Calculated properties

LDA gives SrCaTe4 [P4/nbm] (remark: doubtful: it includes the strain energy of another functional's geometry) a formation energy of -1.15 eV per atom. RPA@r²SCAN predicts that IrAuS4 [P2/m] has a formation energy of -0.35 eV per atom. r²SCAN gives OsRb3Se4 [I4/mmm, no. 139] (remark: doubtful) a formation energy of -0.62 eV per atom. SevenNet-l3i5 (machine-learned potential) gives Al3InPSb3 [R3m, no. 160] a formation energy of -0.21 eV per atom. RPA@PBEsol predicts that CoNbRuTi [F-43m, no. 216] (remark: not the ground state; doubtful: it includes the strain energy of another functional's geometry) has a formation energy of -0.30 eV per atom. PET-OMAD-S (machine-learned potential) gives Pb7STe6 [C2/m, no. 12] a formation energy of -0.39 eV per atom. r²SCAN+rVV10 gives SiSb2Te4 [R3m] (R3m order with 10% unlike pairs) a formation energy of 0.01 eV per atom. SOGGA predicts that MoPbSe3Te [Pm, no. 6] (remark: doubtful: it includes the strain energy of another functional's geometry) has a formation energy of -0.14 eV per atom. r²SCAN gives CdSZnZr4 [P-1, no. 2] a formation energy of -0.63 eV per atom. MS2 predicts that 2H-germanium carbide (remark: doubtful: it includes the strain energy of another functional's geometry) has a formation energy of 0.41 eV per atom. AM05 predicts that CaO5Pb2 [P-1, no. 2] (remark: doubtful: it includes the strain energy of another functional's geometry) has a formation energy of -1.37 eV per atom. PBEsol predicts that PdZn4 [Immm] has a formation energy of -0.25 eV per atom. rev-vdW-DF2 gives VMnGaC [P-6m2] (remark: doubtful: it includes the strain energy of another functional's geometry) a formation energy of -0.36 eV per atom. r²SCAN predicts that Au5Mo [Cmmm, no. 65] (remark: not the ground state) has a formation energy of 0.23 eV per atom. r²SCAN predicts that CdGeRb2 [Cmcm, no. 63] has a formation energy of -0.19 eV per atom. rVV10 predicts that GeMnS4 [C2/m, no. 12] has a formation energy of -0.51 eV per atom.